Calculated properties

| compound | space group | case | theory | result |
|---|---|---|---|---|
| cubic Na$_2$MgIn | F$\bar{4}$3m | - | DFT (r2SCAN) | interband contribution to ε$_2$ at 0.5 eV 26; interband contribution to ε$_2$ at 0.75 eV 24; interband contribution to ε$_2$ at 1 eV 11; interband contribution to ε$_2$ at 1.25 eV 4.8; interband contribution to ε$_2$ at 1.5 eV 6.8; interband contribution to ε$_2$ at 2 eV 35 |
| D019 MoRh$_3$ | P6$_3$/mmc | - | DFT (r2SCAN) | electronic density of states at the Fermi level N(E$_F$) 0.84 per eV per atom |
| MnTiSnO6 | P42nm | - | r2SCAN+U | AFM–PM transition temperature T$_N$ 11 K; T$_{MF}$ 17 K; Curie-Weiss temperature θ$_{CW}$ 8.0 K; spin-wave bandwidth 4.2 meV; spin-wave velocity along the fastest direction 0.67 km s⁻¹; slowest spin-wave velocity v$_{sw}$ 0.55 km s⁻¹ |
| TlPb4Sb3O13 | R3m | - | DFT (r2SCAN) | O 2p orbital occupancy per atom 5.0; occupied O 2p band centre relative to the VBM -2.54 eV |
| tetragonal DyCuSb$_2$ | P4/nmm | - | DFT (r2SCAN) | absorptive part ε$_2$ of the interband dielectric function averaged from 800 to 2500 nm 17 |
| monoclinic Y$_4$Ge$_5$Si$_2$ | P2/m | - | DFT (r2SCAN) | interband contribution to ε$_2$ at 0.5 eV 82; interband contribution to ε$_2$ at 0.75 eV 61; interband contribution to ε$_2$ at 1 eV 43; interband contribution to ε$_2$ at 1.25 eV 34; interband contribution to ε$_2$ at 1.5 eV 33; interband contribution to ε$_2$ at 2 eV 23 |
| triclinic BaSrAmHfO$_6$ | P$\bar{1}$ | - | DFT (r2SCAN) | average Bader volume per Ba atom 22.5 Å3; average Bader volume per Sr atom 17.4 Å3; average Bader volume per Am atom 15.4 Å3; average Bader volume per Hf atom 9.9 Å3; average Bader volume per O atom 14.4 Å3 |
| monoclinic La$_2$AgC$_2$ | C2/c | - | DFT (r2SCAN) | plasma frequency 2.39 eV; r.m.s. Fermi speed 2.97 ×10⁵ m/s; resistivity–mean free path product (ρλ) 27.2 ×10⁻¹⁶ Ω m²; ħω_p,min 1.76 eV; ħω_p (max) 2.80 eV; ρλ along the most favorable axis 19.5 ×10⁻¹⁶ Ω m² |
| orthorhombic La$_3$ZrN$_4$ | Cmmm | - | DFT (r2SCAN) | interband contribution to ε$_2$ at 3 eV 4.4; interband contribution to ε$_2$ at 5 eV 5.8 |
| Mg8IrPd2 | Immm | - | DFT (r2SCAN) | reflectance at 450 nm 57 %; reflectance at 550 nm 59 %; reflectance at 633 nm 66 %; reflectance at 650 nm 67 % |
| monoclinic CaAgPdF$_6$ | C2/c | - | DFT (r2SCAN) | energy separation to the next valence band of the same spin 0.17 eV |
| tetragonal Hf$_5$In$_3$ | P4/mmm | - | DFT (r2SCAN) | average Bader charge of Hf 0.58 e; average Bader charge of In -0.84 e |
| CaPtIn2 | Cmcm | - | DFT (r2SCAN) | reflection dip wavelength λ$_{dip}$ 540 nm; reflectance R(λ$_{dip}$) 47 % |
| trigonal Cs$_2$Ge$_4$O$_7$ | P$\bar{3}$m1 | - | r2SCAN shifted to the HSE06 gap | lowest photon energy with direct absorption coefficient α$_{dir}$ ≥ 1 μm⁻¹ 4.61 eV; calculated absorption onset relative to the band gap 0.15 eV; lowest photon energy with direct absorption coefficient α$_{dir}$ ≥ 10 μm⁻¹ 4.70 eV; α$_{direct}$ at λ = 589 nm 0.00 per μm; ideal solar cell efficiency for a 0.5 μm thick absorber with direct absorption only 0.0 % |
| rhombohedral Ba$_2$Re$_6$S$_{11}$ | R$\bar{3}$c | - | DFT (r2SCAN) | K/G 1.86; longitudinal wave speed c$_L$ 3.83 km s⁻¹; shear sound velocity 2.14 km s⁻¹; mean sound speed 2.38 km s⁻¹; T$_D$ 258 K; theoretical minimum κ$_L$ 0.60 W/m-K |
| orthorhombic Sr$_3$Ni$_4$Sn$_4$ | Immm | 119Sn Mössbauer spectrum | DFT (r2SCAN) | average isomer shift relative to CaSnO$_3$ or SnO$_2$ 1.85 mm/s |
| monoclinic LaPtF$_7$ | P2$_1$/c | - | hybrid DFT (HSE06) | calculated bandgap energy 4.79 eV |
| tetragonal CaAg$_2$InS$_4$ | I$\bar{4}$2m | - | DFT (r2SCAN) | reflectance at 450 nm 26 %; reflectance at 550 nm 19 %; reflectance at 633 nm 16 %; reflectance at 650 nm 16 % |
| orthorhombic SrIr$_2$In$_5$ | Immm | 193Ir Mössbauer spectrum | DFT (r2SCAN) | Ir Mössbauer isomer shift with respect to iridium metal -0.13 mm/s |
| orthorhombic Ca$_2$Pt$_6$AsP | Pmmn | - | DFT (r2SCAN) | plasma frequency 3.70 eV; r.m.s. Fermi speed 5.45 ×10⁵ m/s; resistivity–mean free path product (ρλ) 21.7 ×10⁻¹⁶ Ω m²; ħω_p,min 3.08 eV; ħω_p (max) 4.01 eV; ρλ along the most favorable axis 19.4 ×10⁻¹⁶ Ω m² |
| Y6Ge2As3Te | C2/m | - | r2SCAN+rVV10 | ħω_p (intraband, unscreened) 2.54 eV; unscreened plasma energy (minimum over polarisation directions) 2.06 eV; lowest plasmon frequency 15.94 eV; α$_s$ (opaque sample) 60 %; visible light transmittance of a 10 nm film 47 %; width of the hyperbolic frequency range 0.00 eV |
| tetragonal Ti$_5$NiPd$_4$ | P4/mmm | - | DFT (r2SCAN) | electric field gradient V$_{zz}$ at Ni -0.28 ×10²¹ V/m²; Ni-site field-gradient asymmetry parameter 0.00; Ni NQCC (absolute value) 1.12 MHz; highest NQR transition frequency for Ni 0.558 MHz |
| Mn2CrVSe6 | R3 | - | DFT (r2SCAN) | elastic shear modulus 33.5 GPa; E 87.8 GPa; lateral contraction ratio ν 0.31; crystallographic density D$_x$ 5.55 g/cm^3; bulk modulus (K) 77.2 GPa; universal elastic anisotropy index 0.19 |
| orthorhombic La$_2$NiIr$_2$ | Immm | - | DFT (r2SCAN) | DOS at the Fermi level (SOC included) 0.43 per eV per atom; cohesive energy including spin-orbit coupling 5.62 eV/atom |